180° domain wall on (010) in polar orthorhombic (Pca21) Hf₀.₉₄₄La₀.₀₂₈Ta₀.₀₂₈O₂, tetragonal distortion of equal sign in both domains, polar layers at the same height, 1 random configuration, cell size 216 sites by HSE06 on r2SCAN+rVV10 geometries (remark: not checked against measurements; a layer may have turned towards the monoclinic phase) => domain wall formation energy (DWE) 366 mJ/m²